First-principles data

Within r2SCAN, the (100) surface of La3BSb (Pm-3m) is found to have a surface formation energy of 0.6 J m⁻².

Within PBEsol, Ni2Ge2P (P2_1/m) is found to have a modulus of rigidity (G) of 60 GPa and an elastic modulus (E) of 157 GPa.

Within r2SCAN, NaSr4GeSe4 (P-4) (spin-paired calculation) is found to have a V/N of 30 A^3/atom.

P on S's site in BaCu2GeS4 (P3121) was studied in r2SCAN, where its room-temperature spectral width of the acceptor emission equals 0.26 eV.

Within TASK, Be2BPN4 (P2_1/c) is found to have a calculated TASK lowest direct band gap minus fundamental band gap of 0.19 eV.

Cr4GaB4 (chromium gallium boride) (Pmmn) was studied in r2SCAN, where its E_form equals -0.3 eV atom⁻¹.

Pd4Sb (palladium antimonide) (P-1) was studied in r2SCAN, where its E_form equals -0.4 eV atom⁻¹.

LuMgAlSiO6 (Pc) was studied in r2SCAN, where its modulus of rigidity (G) equals 140 GPa and its elastic modulus (E) equals 350 GPa.

Within r2SCAN, the Y-Mg-Ru compound Y2Mg2Ru (I4/mmm) is found to have a V/N of 24 A^3/atom.

Within r2SCAN, Tl2Bi3Te5 (R-3m) is found to have a V/N of 35 A^3/atom.

Within HSE06, Sr2La2Mg2TaSbO12 (R3) is found to have a crystallographic density D_x of 6.56 g/cm³ and a decomposition energy (negative if stable) of 13 meV atom⁻¹.

Ca2Gd3Si3O13 (P63/m) was studied in r2SCAN, where its E_form equals -3.4 eV atom⁻¹.

Within r2SCAN, AgIrO3 (silver iridium oxide) (P-1) is found to have a V/N of 13 A^3/atom.

Within HSE06, CdIn2GeN4 (I-42m) is found to have a HSE06 hole complexity factor of 1.6, a smallest principal hole effective mass (HSE06) of 0.56 mₑ, a largest principal hole effective mass (HSE06) of 1.13 mₑ, a minimum same-k energy spacing between the topmost valence band and the next near the valence band maximum in HSE06 of 0.09 eV, an assured HSE06 complexity factor for holes of 1.6 and an assured hole DOS mass m_dh calculated with the HSE06 hybrid functional of 1.14 mₑ.

Within r2SCANh, PbCu16Cd8Si8Te7S24 (Cm) is found to have a crystallographic density D_x of 4.92 g/cm³.

Within r2SCAN+rVV10, In10Ga4Se21 (indium gallium selenide) (P31c) is found to have a net spin moment of 0.0 μB/atom.